Calculations on the reaction IrO(hfac)* → IrO* + hfac* on Ir(100) (hfac: hexafluoroacetylacetonate) with RPBE//rev-vdW-DF2 (remark: this method puts whole depositions too far uphill) yield a reaction energy for separately adsorbed reactants and products of -1.46 eV. Calculations on the surface reaction NH2NH_ads → NH2N_ads + H_ads on single-crystal Rh(100) with optB88-vdW//rev-vdW-DF2 (remark: not checked against measurements) yield a reaction energy for separately adsorbed reactants and products of 0.04 eV.